Calculated properties

Within PBEsol, the band of the antisymmetric deformation of GeH3 bonded to Si (4 modes per cell) at the reacting site after the step Ge2H6(g) → GeH3* + GeH3* (at the two atoms of one dimer (bare Si and bare Si)) on Si(001)-(2×1) slab with the remaining surface sites passivated by hydrogen (lateral cell size 2.4 nm²) (remark: not checked against measurements; the product may have lower forms) is found to have an IR band intensity per simulation cell (electric field along the surface normal) of 2.0 km/mol.
Within r2SCAN+rVV10, the band of the umbrella of SiH3 bonded to O (one mode per cell) at the reacting site after the step O-H* + SiH3(NiPr2) → O-SiH3* + HNiPr2 on low-cristobalite SiO2(101) (single-silanol coverage: 4.9 nm⁻²) (lateral cell size 1.6 nm²) (remark: not checked against measurements; the product may have lower forms) is found to have an IR band intensity per simulation cell (electric field along the surface normal) of 210 km/mol.
Within PBEsol, the band of the Si-N stretch of NH2 bonded to Si (mixed with the motion of the slab's own bonds; 3 modes per cell) at the reacting site after the step N-H* + MoF6 → N-MoF5* + HF on β-Si3N4(0001) with surface densities of 6.0 nm⁻² for NH2 and 6.0 nm⁻² for NH (lateral cell size 1.5 nm²) (remark: not checked against measurements; the product may have lower forms; rough, from few k-points) is found to have an I_IR per cell (in-plane, x + y) of 360 km/mol.
The band of the scissor of NH2 bonded to Al (6 modes per cell) on (10-10) surface of AlN with one NH2 group bonded to each outermost aluminum and one hydrogen atom to each outermost nitrogen (lateral cell size 0.9 nm²) was studied in PBEsol (remark: not checked against measurements; rough, from few k-points), where its I_IR per cell (in-plane, x + y) equals 8.1 km/mol.